Calculated properties

antimonselite (Sb<sub>2</sub>Se<sub>3</sub>) (-3% biaxial strain in the (100) plane, other dimensions held) was studied in rVV10, where its theoretical band gap equals 0.56 eV. In the lab, unstrained Sb2Se3 (Pnma) shows a band gap of 1.15 eV.
Within HSE, Ti5Mo3 [Pmm2] is found to have a theoretical band gap of 0.00 eV. Experiment gives Ti0.625Mo0.375 (alloy, bcc, Im-3m) a band gap of 0 eV (a metal, no gap).
Within HSEsol, monoclinic BaHfS<sub>3</sub> [C2/m] is found to have a theoretical band gap of 1.14 eV.
rhombohedral KIO3 [R3m] was studied in DD-RSH-CAM, where its theoretical band gap equals 5.29 eV. In the lab, KIO3 (P1) shows an optical gap of 4.02 eV (single crystal, 298 K, optical absorption edge).
tetragonal CdO [I4/m] (+3.6% uniaxial strain along [100]) was studied in DD-r²SCANH, where its theoretical band gap equals 2.08 eV. In the lab, unstrained CdO (Fm-3m) shows an optical gap of 2.1 eV (mostly optical gaps, may exceed electronic gap).
Within LDA, trigonal ordered CdSe<sub>0.5</sub>Te<sub>0.5</sub> [P3m1] (remark: doubtful: the gap is so narrow that the bands may be crossed or inverted) is found to have a theoretical band gap of 0.07 eV.
rhombohedral HfSi<sub>5</sub>C<sub>6</sub> [R3] (+3% biaxial strain in the (0001) plane) was studied in HSE, where its theoretical band gap equals 2.06 eV.
Within HSE, MnGa [Pm-3m] is found to have a theoretical band gap of 0.00 eV.
Within HSE, monoclinic Ag<sub>2</sub>VPO<sub>6</sub> [C2/m] (at 6 GPa) is found to have a theoretical band gap of 3.17 eV.
NbRh3Ge2 [P4/mmm] was studied in HSE, where its theoretical band gap equals 0.00 eV.
trigonal ScTi<sub>2</sub>N<sub>3</sub> [P-3m1] was studied in HISS+SOC, where its theoretical band gap equals 0.00 eV.
Within HSE, YAgTeSe [Cmm2] is found to have a theoretical band gap of 1.39 eV.